Calculated properties

SnPtTe (P2_13)
functional: DFT (r2SCAN)
formation energy: -0.55 eV/atom

BeMgTe2 (I-42d)
functional: an optimally tuned hybrid (PBE-based)
tuned share of exact exchange at short range: 40.3 %
spread of the Wannier function that it's tuned on: 2.99 Å²

LaSb3S6 (P2_1/m)
functional: strained cells' levels (r²SCAN, without spin-orbit coupling)
electrons' deformation potential: 3.0 eV

tungsten ditelluride (R3m)
functional: derived from AMSET without the carriers' screening of phonons (r²SCAN's bands fitted to HSE06's, with spin-orbit coupling), and from the phonons' Boltzmann equation (r²SCAN+rVV10)
peak figure of merit with holes at 900 K for the lattice scaled from 300 K: 0.646

GaSc3O6 (R-3)
functional: a fit to the RPA's screening (on r²SCAN's bands)
inverse range of the screening: 1.45 Å⁻¹

GaNb5Sb2 (I4/mcm)
functional: DFT (r2SCAN)
bulk modulus: 174 GPa

In2Pt2Sc (P-3m1)
functional: DFT (r2SCAN)
shear modulus: 50 GPa
Young's modulus: 133 GPa

InMg2SbN4 (Pc)
functional: hybrid DFT (HSE06)
calculated least direct gap: 2.34 eV

Pr2Ni (C2/m), (100) surface, no spin
functional: DFT (r2SCAN)
surface energy: 0.67 J/m2

ScTiSb (P4/nmm)
functional: r²SCAN+rVV10
largest atomic moment: 0.65 μB
magnetisation: 0.00 T
size of the spin polarisation at Fermi level: 0.00 %
lead of parallel spins over the best other order: -18 meV per magnetic atom

RuNiBa2O6 (P-3m1)
functional: DFT (r2SCAN)
bulk modulus: 133 GPa

Cu2Sc2O5 (Pna21)
functional: r²SCAN+U, with HSE06's ε∞
highest vibration at Γ, with the longitudinal shift: 702 cm⁻¹